First-principles data

HSE06 predicts that the point defect Ca_Pd in B2 InPd (1 in 16) has a density of states within about 0.4 eV of the Fermi level of 0.299 states/eV per atom.
TM predicts that Hf6IrSb2 (P31m) has a density of states within about 0.4 eV of the Fermi level of 0.620 states/eV per atom.
optPBE-vdW gives the neutral point defect V_As (site 3 of 3) in tetragonal Ni3NbCa2As4 (P-4m2, no. 115) (30-atom cell) a density of states within about 0.4 eV of the Fermi level of 0.575 states/eV per atom.
vdW-DF gives monoclinic CoTi3 (C2/m, no. 12) a density of states within about 0.4 eV of the Fermi level of 1.290 states/eV per atom.
r²SCAN predicts that the neutral point defect H_i in tetragonal In3Pd12Sb (P4/mmm, no. 123) (32-atom cell) has a density of states within about 0.4 eV of the Fermi level of 0.525 states/eV per atom.
HISS gives WRu3Si2 (P4/mmm) a density of states within about 0.4 eV of the Fermi level of 0.252 states/eV per atom, a shear modulus (Hill average) of 148.7 GPa, a Young's modulus (Hill average) of 388.8 GPa, an elastic constant C11 of 653.8 GPa, an elastic constant C12 of 147.5 GPa and an elastic constant C13 of 215.4 GPa.
optPBE-vdW gives tetragonal GaAg3Te4 (I-42m, no. 121) a density of states within about 0.4 eV of the Fermi level of 0.588 states/eV per atom.
OFR2 gives monoclinic PtLaGe3 (P2/m, no. 10) a density of states within about 0.4 eV of the Fermi level of 0.322 states/eV per atom.
r²SCAN+D3(BJ)-ATM gives monoclinic LaBa5O6 (C2/m, no. 12) a density of states within about 0.4 eV of the Fermi level of 0.193 states/eV per atom.
rev-vdW-DF2 gives the point defect Tl_Al (site 1 of 2) in tetragonal Al4InRh5 (P4/mmm, no. 123) (1 in 16) a density of states within about 0.4 eV of the Fermi level of 0.282 states/eV per atom.
r²SCAN gives the point defect Si_P in orthorhombic Ag4CaP2 (Cmmm, no. 65) (8.33% Si) a density of states within about 0.4 eV of the Fermi level of 0.233 states/eV per atom.
PBEsol predicts that the point defect Pd_Rh in cubic Ni4RhNb (F-43m, no. 216) (1 in 4) has a density of states within about 0.4 eV of the Fermi level of 1.108 states/eV per atom.
HSE06 gives tetragonal Cu3AgSr2Sb4 (P-4m2, no. 115) a density of states within about 0.4 eV of the Fermi level of 0.260 states/eV per atom.
HSEsol gives the point defect Pb_In (6-fold site) in orthorhombic BiIn2Se4 (Imma, no. 74) (1 in 8) a density of states within about 0.4 eV of the Fermi level of 0.161 states/eV per atom.
MS1 predicts that the point defect W_Y in tetragonal yttrium dicarbide (1 in 16) has a density of states within about 0.4 eV of the Fermi level of 0.246 states/eV per atom.
HSE03 gives rhombohedral CuNi2PdSc4 (R-3m, no. 166) a density of states within about 0.4 eV of the Fermi level of 0.544 states/eV per atom.
GFN1-xTB (tight binding) gives the neutral point defect V_Ge (site 4 of 12) in rhombohedral Ge6C (R3m, no. 160) (42-atom cell) a density of states within about 0.4 eV of the Fermi level of 0.333 states/eV per atom.
vdW-DF2 predicts that a neutral La vacancy (next to 3 P and 3 Te) in La8P3NTe4 (R-3m) (32-atom cell) has a density of states within about 0.4 eV of the Fermi level of 0.396 states/eV per atom.
r²SCAN predicts that the point defect Bi_Ti (site 1 of 4) in rhombohedral NbTi7N8 (R-3m, no. 166) (3.57% Bi) has a density of states within about 0.4 eV of the Fermi level of 0.413 states/eV per atom.
r²SCAN gives ScZrRuFe (F-43m) (remark: doubtful) a density of states within about 0.4 eV of the Fermi level of 0.793 states/eV per atom.
HISS gives tetragonal NiNb4P (P4/mcc, no. 124) a density of states within about 0.4 eV of the Fermi level of 0.574 states/eV per atom.
GAM gives the point defect Cl_F (2-fold site) in tetragonal TiRb2F5 (P4/mmm, no. 123) (1 in 20) a density of states within about 0.4 eV of the Fermi level of 0.324 states/eV per atom, a spin polarisation near the Fermi level of 99.96 %, a net spin moment of the cell of 4 μB and a largest spin moment on one atom of 0.943 μB.
PBEsol predicts that the point defect Ag_Mg (next to 2 Au, 4 Mg and 6 Pt) in monoclinic AuPt5Mg6 (P2/m, no. 10) (1 in 12) has a density of states within about 0.4 eV of the Fermi level of 0.231 states/eV per atom.
LDA gives the point defect Cr_W in orthorhombic WHfSi (Pnma, no. 62) (1 in 8) a density of states within about 0.4 eV of the Fermi level of 0.453 states/eV per atom.